{"compound": "RbKNaSb", "space_group": "F4̄3m", "method": "PBEsol", "heat of formation [eV/atom]": -0.40}
{"compound": "HfZrS₃Se", "space_group": "Cm", "method": "HSE06+D3(BJ)", "heat of formation [eV/atom]": -1.79}
{"compound": "FeRu₂Co₃Ga₆", "space_group": "C2/m", "method": "r²SCAN+rVV10", "heat of formation [eV/atom]": -0.19}
{"compound": "TiCoAl₅", "space_group": "P4/mmm", "method": "PBEsol", "heat of formation [eV/atom]": -0.44}
{"compound": "BaAgIn₂Ge", "space_group": "Imm2", "method": "optB86b-vdW", "heat of formation [eV/atom]": -0.37}
{"compound": "FeMn₂Pt₂Ni₄", "space_group": "Immm", "method": "HSE06", "remark": "not the ground state; doubtful: it relaxed to a cell whose proportions differ from the given one's by over 8%", "heat of formation [eV/atom]": -0.40}
{"compound": "Au4Sn", "space_group": "I4/m", "method": "vdW-DF-cx", "remark": "doubtful: it includes the strain energy of another functional's geometry", "heat of formation [eV/atom]": -0.06}
{"compound": "Ti₂Zn₃Ga", "space_group": "Pmm2", "method": "HSE06", "remark": "doubtful: it includes the strain energy of another functional's geometry", "heat of formation [eV/atom]": -0.27}
{"compound": "V₄ZnCuC₂", "space_group": "P6̄m2", "method": "SCAN", "remark": "doubtful: it includes the strain energy of another functional's geometry", "heat of formation [eV/atom]": -0.34}
{"compound": "Pd8Si3Ge", "space_group": "I4mm", "method": "PBEsol", "heat of formation [eV/atom]": -0.64}
{"compound": "In₂S₂Se", "space_group": "I4₁md", "method": "PBEsol", "heat of formation [eV/atom]": -0.51}
{"compound": "ZrMo3C4", "space_group": "I4/mmm", "method": "SevenNet-l3i5 (machine-learned potential)", "heat of formation [eV/atom]": -0.13}
{"compound": "In₄GaN₂Sb₃", "space_group": "R3m", "method": "HSE06", "heat of formation [eV/atom]": 0.23}
{"compound": "Y2CuGa", "space_group": "Fm-3m", "method": "PET-OMat-S (machine-learned potential)", "heat of formation [eV/atom]": -0.44}
{"compound": "NbCo₄Al₅", "space_group": "P4/mmm", "method": "SCAN", "heat of formation [eV/atom]": -0.62}
{"compound": "SnSiSe₄", "space_group": "I4̄", "method": "PET-OMat-S (machine-learned potential)", "heat of formation [eV/atom]": -0.38}